First-principles data

crystal	symmetry	system	functional	result
LiCu2VS4	P-42m	temperature: 300	Boltzmann equation in PET-OMat (on a structure that the potential relaxed and DFT didn't)	mean lattice thermal conductivity at 300 K by the Boltzmann equation in a learned potential 6.60 W/(m K); lattice thermal conductivity in its best direction at 300 K by the Boltzmann equation in a learned potential 8.50 W/(m K); lattice thermal conductivity in its worst direction at 300 K by the Boltzmann equation in a learned potential 2.60 W/(m K); ratio of the best direction's lattice thermal conductivity to the worst's at 300 K by the Boltzmann equation in a learned potential 3.28; mean lattice thermal conductivity with one isotope of each element at 300 K by the Boltzmann equation in a learned potential 6.60 W/(m K); mean width of the phonons, as a share of their frequency, at 300 K by the Boltzmann equation in a learned potential 2.3 %
orthorhombic AsCuSe	Pnma	temperature: 300	Boltzmann equation in PET-MAD, on a structure that the potential relaxed and DFT didn't	mean lattice thermal conductivity at 300 K by the Boltzmann equation in a learned potential 5.31 W/(m K); lattice thermal conductivity in its best direction at 300 K by the Boltzmann equation in a learned potential 6.26 W/(m K); lattice thermal conductivity in its worst direction at 300 K by the Boltzmann equation in a learned potential 4.36 W/(m K); ratio of the best direction's lattice thermal conductivity to the worst's at 300 K by the Boltzmann equation in a learned potential 1.44; mean lattice thermal conductivity with one isotope of each element at 300 K by the Boltzmann equation in a learned potential 5.35 W/(m K); mean width of the phonons, as a share of their frequency, at 300 K by the Boltzmann equation in a learned potential 2.1 %
tetragonal Zn$_{2}$PdO$_{3}$ (zinc palladium oxide)	P4$_{2}$/mmc	temperature: 300	Boltzmann equation in PET-MAD, on a structure that the potential relaxed and DFT didn't	mean lattice thermal conductivity at 300 K by the Boltzmann equation in a learned potential 27.62 W/(m K); lattice thermal conductivity in its best direction at 300 K by the Boltzmann equation in a learned potential 32.61 W/(m K); lattice thermal conductivity in its worst direction at 300 K by the Boltzmann equation in a learned potential 17.65 W/(m K); ratio of the best direction's lattice thermal conductivity to the worst's at 300 K by the Boltzmann equation in a learned potential 1.85; mean lattice thermal conductivity with one isotope of each element at 300 K by the Boltzmann equation in a learned potential 30.07 W/(m K); mean width of the phonons, as a share of their frequency, at 300 K by the Boltzmann equation in a learned potential 0.6 %
NaRhO2	R-3m	temperature: 300, grain: 20	Boltzmann equation in PET-MAD, on a structure that the potential relaxed and DFT didn't	mean lattice thermal conductivity at 300 K by the Boltzmann equation in a learned potential 38.23 W/(m K); lattice thermal conductivity in its best direction at 300 K by the Boltzmann equation in a learned potential 52.01 W/(m K); lattice thermal conductivity in its worst direction at 300 K by the Boltzmann equation in a learned potential 10.66 W/(m K); ratio of the best direction's lattice thermal conductivity to the worst's at 300 K by the Boltzmann equation in a learned potential 4.88; mean lattice thermal conductivity with one isotope of each element at 300 K by the Boltzmann equation in a learned potential 38.25 W/(m K); mean width of the phonons, as a share of their frequency, at 300 K by the Boltzmann equation in a learned potential 1.2 %
Sc2Be2C2O	R-3m	temperature: 300	Boltzmann equation in PET-MAD, on a structure that the potential relaxed and DFT didn't	mean lattice thermal conductivity at 300 K by the Boltzmann equation in a learned potential 22.74 W/(m K); lattice thermal conductivity in its best direction at 300 K by the Boltzmann equation in a learned potential 25.73 W/(m K); lattice thermal conductivity in its worst direction at 300 K by the Boltzmann equation in a learned potential 16.77 W/(m K); ratio of the best direction's lattice thermal conductivity to the worst's at 300 K by the Boltzmann equation in a learned potential 1.53; mean lattice thermal conductivity with one isotope of each element at 300 K by the Boltzmann equation in a learned potential 22.78 W/(m K); mean width of the phonons, as a share of their frequency, at 300 K by the Boltzmann equation in a learned potential 0.8 %
tetragonal LiLaF$_{4}$ (lithium lanthanum fluoride)	I4$_{1}$/a	temperature: 300	Boltzmann equation in PET-MAD (on a structure that the potential relaxed and DFT didn't)	mean lattice thermal conductivity at 300 K by the Boltzmann equation in a learned potential 3.20 W/(m K); lattice thermal conductivity in its best direction at 300 K by the Boltzmann equation in a learned potential 3.70 W/(m K); lattice thermal conductivity in its worst direction at 300 K by the Boltzmann equation in a learned potential 3.00 W/(m K); ratio of the best direction's lattice thermal conductivity to the worst's at 300 K by the Boltzmann equation in a learned potential 1.23; mean lattice thermal conductivity with one isotope of each element at 300 K by the Boltzmann equation in a learned potential 3.20 W/(m K); mean width of the phonons, as a share of their frequency, at 300 K by the Boltzmann equation in a learned potential 2.8 %
tetragonal NaAgSr$_{2}$O$_{4}$ (sodium silver strontium oxide)	P4/mmm	temperature: 300	Boltzmann equation in PET-MAD (on a structure that the potential relaxed and DFT didn't)	mean lattice thermal conductivity at 300 K by the Boltzmann equation in a learned potential 4.30 W/(m K); lattice thermal conductivity in its best direction at 300 K by the Boltzmann equation in a learned potential 5.00 W/(m K); lattice thermal conductivity in its worst direction at 300 K by the Boltzmann equation in a learned potential 3.90 W/(m K); ratio of the best direction's lattice thermal conductivity to the worst's at 300 K by the Boltzmann equation in a learned potential 1.29; mean lattice thermal conductivity with one isotope of each element at 300 K by the Boltzmann equation in a learned potential 4.30 W/(m K); mean width of the phonons, as a share of their frequency, at 300 K by the Boltzmann equation in a learned potential 3.9 %
trigonal HfSSe	P$\bar{3}$m1	temperature: 300	Boltzmann equation in PET-MAD (on a structure that the potential relaxed and DFT didn't)	mean lattice thermal conductivity at 300 K by the Boltzmann equation in a learned potential 8.30 W/(m K); lattice thermal conductivity in its best direction at 300 K by the Boltzmann equation in a learned potential 12.10 W/(m K); lattice thermal conductivity in its worst direction at 300 K by the Boltzmann equation in a learned potential 0.70 W/(m K); ratio of the best direction's lattice thermal conductivity to the worst's at 300 K by the Boltzmann equation in a learned potential 17.20; mean lattice thermal conductivity with one isotope of each element at 300 K by the Boltzmann equation in a learned potential 8.40 W/(m K); mean width of the phonons, as a share of their frequency, at 300 K by the Boltzmann equation in a learned potential 2.8 %
Ba3SnS	Pnma	temperature: 300	Boltzmann equation in PET-MAD, on a structure that the potential relaxed and DFT didn't	mean lattice thermal conductivity at 300 K by the Boltzmann equation in a learned potential 0.56 W/(m K); lattice thermal conductivity in its best direction at 300 K by the Boltzmann equation in a learned potential 0.58 W/(m K); lattice thermal conductivity in its worst direction at 300 K by the Boltzmann equation in a learned potential 0.54 W/(m K); ratio of the best direction's lattice thermal conductivity to the worst's at 300 K by the Boltzmann equation in a learned potential 1.09; mean lattice thermal conductivity with one isotope of each element at 300 K by the Boltzmann equation in a learned potential 0.56 W/(m K); mean width of the phonons, as a share of their frequency, at 300 K by the Boltzmann equation in a learned potential 3.1 %
ThOSe	P4/nmm	temperature: 300	Boltzmann equation in PET-MAD, on a structure that the potential relaxed and DFT didn't	mean lattice thermal conductivity at 300 K by the Boltzmann equation in a learned potential 6.97 W/(m K); lattice thermal conductivity in its best direction at 300 K by the Boltzmann equation in a learned potential 9.01 W/(m K); lattice thermal conductivity in its worst direction at 300 K by the Boltzmann equation in a learned potential 2.91 W/(m K); ratio of the best direction's lattice thermal conductivity to the worst's at 300 K by the Boltzmann equation in a learned potential 3.09; mean lattice thermal conductivity with one isotope of each element at 300 K by the Boltzmann equation in a learned potential 7.18 W/(m K); mean width of the phonons, as a share of their frequency, at 300 K by the Boltzmann equation in a learned potential 0.9 %
Li2GeTeO6	R3	temperature: 300	Boltzmann equation in PET-MAD, on a structure that the potential relaxed and DFT didn't	mean lattice thermal conductivity at 300 K by the Boltzmann equation in a learned potential 9.22 W/(m K); lattice thermal conductivity in its best direction at 300 K by the Boltzmann equation in a learned potential 11.99 W/(m K); lattice thermal conductivity in its worst direction at 300 K by the Boltzmann equation in a learned potential 3.68 W/(m K); ratio of the best direction's lattice thermal conductivity to the worst's at 300 K by the Boltzmann equation in a learned potential 3.26; mean lattice thermal conductivity with one isotope of each element at 300 K by the Boltzmann equation in a learned potential 9.36 W/(m K); mean width of the phonons, as a share of their frequency, at 300 K by the Boltzmann equation in a learned potential 2.3 %
H-BLaO$_{3}$	-	temperature: 300	Boltzmann equation in PET-MAD, on a structure that the potential relaxed and DFT didn't	mean lattice thermal conductivity at 300 K by the Boltzmann equation in a learned potential 1.88 W/(m K); lattice thermal conductivity in its best direction at 300 K by the Boltzmann equation in a learned potential 2.49 W/(m K); lattice thermal conductivity in its worst direction at 300 K by the Boltzmann equation in a learned potential 1.29 W/(m K); ratio of the best direction's lattice thermal conductivity to the worst's at 300 K by the Boltzmann equation in a learned potential 1.92; mean lattice thermal conductivity with one isotope of each element at 300 K by the Boltzmann equation in a learned potential 1.90 W/(m K); mean width of the phonons, as a share of their frequency, at 300 K by the Boltzmann equation in a learned potential 7.6 %
orthorhombic Cs-Ba-Bi compound CsBaBi	Pnma	temperature: 300	Boltzmann equation in PET-MAD, on a structure that the potential relaxed and DFT didn't	mean lattice thermal conductivity at 300 K by the Boltzmann equation in a learned potential 0.83 W/(m K); lattice thermal conductivity in its best direction at 300 K by the Boltzmann equation in a learned potential 1.06 W/(m K); lattice thermal conductivity in its worst direction at 300 K by the Boltzmann equation in a learned potential 0.64 W/(m K); ratio of the best direction's lattice thermal conductivity to the worst's at 300 K by the Boltzmann equation in a learned potential 1.64; mean lattice thermal conductivity with one isotope of each element at 300 K by the Boltzmann equation in a learned potential 0.83 W/(m K); mean width of the phonons, as a share of their frequency, at 300 K by the Boltzmann equation in a learned potential 1.7 %
tetragonal CuAlS$_{2}$ (copper aluminum sulfide)	I$\bar{4}$2d	temperature: 300	Boltzmann equation in PET-MAD, on a structure that the potential relaxed and DFT didn't	mean lattice thermal conductivity at 300 K by the Boltzmann equation in a learned potential 5.14 W/(m K); lattice thermal conductivity in its best direction at 300 K by the Boltzmann equation in a learned potential 5.17 W/(m K); lattice thermal conductivity in its worst direction at 300 K by the Boltzmann equation in a learned potential 5.13 W/(m K); ratio of the best direction's lattice thermal conductivity to the worst's at 300 K by the Boltzmann equation in a learned potential 1.01; mean lattice thermal conductivity with one isotope of each element at 300 K by the Boltzmann equation in a learned potential 5.16 W/(m K); mean width of the phonons, as a share of their frequency, at 300 K by the Boltzmann equation in a learned potential 2.9 %
orthorhombic CsRbSe (cesium rubidium selenide)	Pnma	temperature: 300	Boltzmann equation in PET-MAD, on a structure that the potential relaxed and DFT didn't	mean lattice thermal conductivity at 300 K by the Boltzmann equation in a learned potential 0.64 W/(m K); lattice thermal conductivity in its best direction at 300 K by the Boltzmann equation in a learned potential 0.72 W/(m K); lattice thermal conductivity in its worst direction at 300 K by the Boltzmann equation in a learned potential 0.55 W/(m K); ratio of the best direction's lattice thermal conductivity to the worst's at 300 K by the Boltzmann equation in a learned potential 1.31; mean lattice thermal conductivity with one isotope of each element at 300 K by the Boltzmann equation in a learned potential 0.64 W/(m K); mean width of the phonons, as a share of their frequency, at 300 K by the Boltzmann equation in a learned potential 4.8 %
orthorhombic CsNaP$_{2}$ (cesium sodium phosphide)	P2$_{1}$2$_{1}$2$_{1}$	temperature: 300	Boltzmann equation in PET-MAD, on a structure that the potential relaxed and DFT didn't	mean lattice thermal conductivity at 300 K by the Boltzmann equation in a learned potential 0.48 W/(m K); lattice thermal conductivity in its best direction at 300 K by the Boltzmann equation in a learned potential 0.65 W/(m K); lattice thermal conductivity in its worst direction at 300 K by the Boltzmann equation in a learned potential 0.37 W/(m K); ratio of the best direction's lattice thermal conductivity to the worst's at 300 K by the Boltzmann equation in a learned potential 1.76; mean lattice thermal conductivity with one isotope of each element at 300 K by the Boltzmann equation in a learned potential 0.48 W/(m K); mean width of the phonons, as a share of their frequency, at 300 K by the Boltzmann equation in a learned potential 6.1 %
orthorhombic CaBr$_{2}$ (calcium bromide)	Pbcn	temperature: 300	Boltzmann equation in PET-MAD, on a structure that the potential relaxed and DFT didn't	mean lattice thermal conductivity at 300 K by the Boltzmann equation in a learned potential 1.18 W/(m K); lattice thermal conductivity in its best direction at 300 K by the Boltzmann equation in a learned potential 1.30 W/(m K); lattice thermal conductivity in its worst direction at 300 K by the Boltzmann equation in a learned potential 1.03 W/(m K); ratio of the best direction's lattice thermal conductivity to the worst's at 300 K by the Boltzmann equation in a learned potential 1.26; mean lattice thermal conductivity with one isotope of each element at 300 K by the Boltzmann equation in a learned potential 1.18 W/(m K); mean width of the phonons, as a share of their frequency, at 300 K by the Boltzmann equation in a learned potential 3.3 %
KBa4BiP2	I4/mcm	temperature: 300	Boltzmann equation in PET-MAD, on a structure that the potential relaxed and DFT didn't	mean lattice thermal conductivity at 300 K by the Boltzmann equation in a learned potential 1.13 W/(m K); lattice thermal conductivity in its best direction at 300 K by the Boltzmann equation in a learned potential 1.27 W/(m K); lattice thermal conductivity in its worst direction at 300 K by the Boltzmann equation in a learned potential 0.84 W/(m K); ratio of the best direction's lattice thermal conductivity to the worst's at 300 K by the Boltzmann equation in a learned potential 1.51; mean lattice thermal conductivity with one isotope of each element at 300 K by the Boltzmann equation in a learned potential 1.13 W/(m K); mean width of the phonons, as a share of their frequency, at 300 K by the Boltzmann equation in a learned potential 2.5 %
SrGeS2	P21/m	temperature: 300	Boltzmann equation in PET-OMAD (on a structure that the potential relaxed and DFT didn't)	mean lattice thermal conductivity at 300 K by the Boltzmann equation in a learned potential 3.80 W/(m K); lattice thermal conductivity in its best direction at 300 K by the Boltzmann equation in a learned potential 5.20 W/(m K); lattice thermal conductivity in its worst direction at 300 K by the Boltzmann equation in a learned potential 1.90 W/(m K); ratio of the best direction's lattice thermal conductivity to the worst's at 300 K by the Boltzmann equation in a learned potential 2.77; mean lattice thermal conductivity with one isotope of each element at 300 K by the Boltzmann equation in a learned potential 3.80 W/(m K); mean width of the phonons, as a share of their frequency, at 300 K by the Boltzmann equation in a learned potential 2.4 %
orthorhombic BaPdS$_{2}$ (barium palladium sulfide)	Cmcm	temperature: 300	Boltzmann equation in PET-MAD (on a structure that the potential relaxed and DFT didn't)	mean lattice thermal conductivity at 300 K by the Boltzmann equation in a learned potential 2.30 W/(m K); lattice thermal conductivity in its best direction at 300 K by the Boltzmann equation in a learned potential 3.30 W/(m K); lattice thermal conductivity in its worst direction at 300 K by the Boltzmann equation in a learned potential 1.60 W/(m K); ratio of the best direction's lattice thermal conductivity to the worst's at 300 K by the Boltzmann equation in a learned potential 2.02; mean lattice thermal conductivity with one isotope of each element at 300 K by the Boltzmann equation in a learned potential 2.30 W/(m K); mean width of the phonons, as a share of their frequency, at 300 K by the Boltzmann equation in a learned potential 2.4 %
delafossite CuLaO$_{2}$	-	temperature: 300	Boltzmann equation in PET-MAD, on a structure that the potential relaxed and DFT didn't	mean lattice thermal conductivity at 300 K by the Boltzmann equation in a learned potential 14.56 W/(m K); lattice thermal conductivity in its best direction at 300 K by the Boltzmann equation in a learned potential 16.09 W/(m K); lattice thermal conductivity in its worst direction at 300 K by the Boltzmann equation in a learned potential 13.79 W/(m K); ratio of the best direction's lattice thermal conductivity to the worst's at 300 K by the Boltzmann equation in a learned potential 1.17; mean lattice thermal conductivity with one isotope of each element at 300 K by the Boltzmann equation in a learned potential 14.61 W/(m K); mean width of the phonons, as a share of their frequency, at 300 K by the Boltzmann equation in a learned potential 2.6 %
FeAsSe	P21/c	temperature: 300	Boltzmann equation in PET-MAD, on a structure that the potential relaxed and DFT didn't	mean lattice thermal conductivity at 300 K by the Boltzmann equation in a learned potential 24.24 W/(m K); lattice thermal conductivity in its best direction at 300 K by the Boltzmann equation in a learned potential 26.09 W/(m K); lattice thermal conductivity in its worst direction at 300 K by the Boltzmann equation in a learned potential 20.74 W/(m K); ratio of the best direction's lattice thermal conductivity to the worst's at 300 K by the Boltzmann equation in a learned potential 1.26; mean lattice thermal conductivity with one isotope of each element at 300 K by the Boltzmann equation in a learned potential 26.54 W/(m K); mean width of the phonons, as a share of their frequency, at 300 K by the Boltzmann equation in a learned potential 0.3 %
trigonal PtTiS$_{4}$ (platinum titanium sulfide)	P$\bar{3}$m1	temperature: 300	Boltzmann equation in PET-MAD, on a structure that the potential relaxed and DFT didn't	mean lattice thermal conductivity at 300 K by the Boltzmann equation in a learned potential 20.38 W/(m K); lattice thermal conductivity in its best direction at 300 K by the Boltzmann equation in a learned potential 30.19 W/(m K); lattice thermal conductivity in its worst direction at 300 K by the Boltzmann equation in a learned potential 0.74 W/(m K); ratio of the best direction's lattice thermal conductivity to the worst's at 300 K by the Boltzmann equation in a learned potential 40.79; mean lattice thermal conductivity with one isotope of each element at 300 K by the Boltzmann equation in a learned potential 20.83 W/(m K); mean width of the phonons, as a share of their frequency, at 300 K by the Boltzmann equation in a learned potential 5.6 %
trigonal Y$_{2}$HgO$_{4}$ (yttrium mercury oxide)	P$\bar{3}$m1	temperature: 300	Boltzmann equation in PET-MAD, on a structure that the potential relaxed and DFT didn't	mean lattice thermal conductivity at 300 K by the Boltzmann equation in a learned potential 7.44 W/(m K); mean lattice thermal conductivity with one isotope of each element at 300 K by the Boltzmann equation in a learned potential 7.49 W/(m K); mean width of the phonons, as a share of their frequency, at 300 K by the Boltzmann equation in a learned potential 2.0 %; share of the lattice thermal conductivity that is tunnelling between modes at 300 K by the Boltzmann equation in a learned potential 2 %; share of the heat-carrying phonons' scattering that is by four-phonon collisions at 300 K by the Boltzmann equation in a learned potential 4 %; free path beyond which half of the heat is carried at 300 K by the Boltzmann equation in a learned potential 53.8 nm